| crystal | symmetry | theory | result |
|---|---|---|---|
| Sr₂Sc₂Sb₂S | I4/mmm, #139 | r²SCAN+rVV10 | resistivity times mean free path along worst axis 70.4 ×10⁻¹⁶ Ω m²; spin polarisation of current 31 % |
| AuZn₃ | Pmmn, #59 | r2SCAN | resistivity times mean free path along worst axis 10.8 ×10⁻¹⁶ Ω m² |
| ordered Ba₀.₅Ca₀.₅IrSi | P4mm, #99 | r²SCAN+rVV10 | resistivity times mean free path along worst axis 25.5 ×10⁻¹⁶ Ω m²; spin polarisation of current -11 % |
| Pd3Zn2In2 | C2/m | r2SCAN | resistivity times mean free path along worst axis 13.5 ×10⁻¹⁶ Ω m² |
| Ag7Ga5 | C2/m | r2SCAN | resistivity times mean free path along worst axis 14.5 ×10⁻¹⁶ Ω m² |
| Ti₃GaCN | P-3m1, #164 | r2SCAN | resistivity times mean free path along worst axis 65.8 ×10⁻¹⁶ Ω m² |
| Pd₃BiSb₂ | Cmcm, #63 | r2SCAN | resistivity times mean free path along worst axis 13.8 ×10⁻¹⁶ Ω m² |
| SrCuZnGa | R3m, #160 | r2SCAN | resistivity times mean free path along worst axis 26.9 ×10⁻¹⁶ Ω m² |